First-principles data

With r²SCAN, we obtain for AsNa3Sb2Sr3 [P-62m] a volume of 30 Å³/atom.
Calculations on Br5CdClRbY [P1] with r²SCAN yield a calculated smallest direct gap of 3.982 eV.
Calculations on AsGa3N2 [P3m1] (+2% equibiaxial strain in (10-10)) with HSE06 yield a calculated band gap of 0.0 eV.
Calculations on RhW [P4/mmm] with r2SCAN+rVV10 yield a calculated band gap of 0.0 eV. Measurements on RhW (phase not stated) find a band gap of 0 eV (a metal, no gap).